DFT results

Calculations on a carbon–vacancy defect pair (CSi–VSi) in zinc-blende Si0.5Ge0.5 (an ordered alloy, charge -1, spin 1/2, about Cs symmetry, nucleus: Ge with 3 Si at 2.41 to 2.44 Å, with the most spin, mean of 2 alike) with r2SCAN on HSE06 geometries (remark: the ground state is unsure; may be spin-contaminated; the isotropic part lacks core polarization) yield an a_iso(⁷³Ge) of -137 MHz and a ⁷³Ge dipolar hyperfine constant T (A∥ = a_iso + 2T) of -12.2 MHz.

With PBEsol on HSE06 geometries, we obtain for a vacancy of Ge next to a vacancy of Ge in diamond-cubic Ge (space group Fd-3m) (at the measured lattice, charge -1, spin 1/2, about Cs symmetry, nucleus: Ge with 4 Ge at 2.45 to 2.54 Å, 3.97 Å from the atom with the most spin, mean of 2 alike) (remark: this charge is never the stable one; another electronic state than HSE06's; may be spin-contaminated; the isotropic part lacks core polarization) an a_iso(⁷³Ge) of -10.3 MHz and a ⁷³Ge dipolar hyperfine constant T (A∥ = a_iso + 2T) of -1.41 MHz.